DFT results

Crystal  Symmetry  System  Functional  Remark  Result
α-Al2O3  -  Mg–Mg complex (Mg_{Al}–Mg_{Al}), in its lowest form at each charge  DD-r2SCAN  the spin is unsure; the supercell may bias an open shell's anisotropy; not checked against measurements  lowest principal value of the defect elastic dipole, q = +1, Fermi energy at the valence-band maximum (expansion positive) 14.2 eV; intermediate principal component of the defect elastic dipole in charge state +1, Fermi energy at the valence-band maximum, positive for a defect that expands the host 18.8 eV; largest principal elastic dipole component, q = +1, Fermi level referenced to and set at the VBM (positive sign for lattice dilation) 27.3 eV
GaN  -  Ir replacing Ga (Ir_{Ga}), in its lowest form at each charge  DD-r2SCAN  not checked against measurements  lowest principal value of the defect elastic dipole, q = +2, Fermi energy at the valence-band maximum (expansion positive) 1.3 eV; intermediate principal component of the defect elastic dipole in charge state +2, Fermi energy at the valence-band maximum, positive for a defect that expands the host 9.1 eV; largest principal elastic dipole component, q = +2, Fermi level referenced to and set at the VBM (positive sign for lattice dilation) 9.1 eV
4H-SiC  -  Re replacing Si (Re_{Si}), in its lowest form at each charge  r²SCAN  not checked against measurements  lowest principal value of the defect elastic dipole, q = +1, Fermi energy at the valence-band maximum (expansion positive) 4.1 eV; intermediate principal component of the defect elastic dipole in charge state +1, Fermi energy at the valence-band maximum, positive for a defect that expands the host 11.2 eV; largest principal elastic dipole component, q = +1, Fermi level referenced to and set at the VBM (positive sign for lattice dilation) 11.2 eV
monoclinic ZrO2  P21/c  Cl on O's site next to Ta on Zr's site, in its lowest form at each charge  DD-r2SCAN  the supercell may bias an open shell's anisotropy; not checked against measurements  lowest principal value of the defect elastic dipole, q = +1, Fermi energy at the valence-band maximum (expansion positive) -5.7 eV; intermediate principal component of the defect elastic dipole in charge state +1, Fermi energy at the valence-band maximum, positive for a defect that expands the host 0.3 eV; largest principal elastic dipole component, q = +1, Fermi level referenced to and set at the VBM (positive sign for lattice dilation) 17.1 eV
diamond cubic Si  Fd-3m  Bi on Si's site next to interstitial N, in its lowest form at each charge  DD-r2SCAN  -  lowest principal value of the force dipole tensor at defect charge q = 0 (positive when it dilates the crystal) 9.7 eV; second-largest principal component of the elastic dipole tensor for charge state 0 (positive if the defect expands the lattice) 10.5 eV; largest eigenvalue of the defect force-dipole tensor at charge 0 (positive when the defect expands the lattice) 22.4 eV
monoclinic HfO2  -  In–Mg complex (In_{Hf}–Mg_{Hf}), in its lowest form at each charge  DD-r2SCAN  not checked against measurements  lowest principal value of the defect elastic dipole, q = -1, Fermi energy at the valence-band maximum (expansion positive) -3.8 eV; intermediate principal component of the defect elastic dipole in charge state -1, Fermi energy at the valence-band maximum, positive for a defect that expands the host 3.0 eV; largest principal elastic dipole component, q = -1, Fermi level referenced to and set at the VBM (positive sign for lattice dilation) 11.0 eV
wurtzite AlN  P63mc  Mg on Al's site next to Y on Al's site, in its lowest form at each charge  HSEsol  not checked against measurements  lowest principal value of the defect elastic dipole, q = -1, Fermi energy at the valence-band maximum (expansion positive) 10.0 eV; intermediate principal component of the defect elastic dipole in charge state -1, Fermi energy at the valence-band maximum, positive for a defect that expands the host 29.6 eV; largest principal elastic dipole component, q = -1, Fermi level referenced to and set at the VBM (positive sign for lattice dilation) 30.9 eV
ZnTe  -  Zn vacancy (V_{Zn}), in its lowest form at each charge  HSE  the spin is unsure; not checked against measurements  lowest principal value of the force dipole tensor at defect charge q = 0 (positive when it dilates the crystal) -3.7 eV; second-largest principal component of the elastic dipole tensor for charge state 0 (positive if the defect expands the lattice) 1.3 eV; largest eigenvalue of the defect force-dipole tensor at charge 0 (positive when the defect expands the lattice) 3.3 eV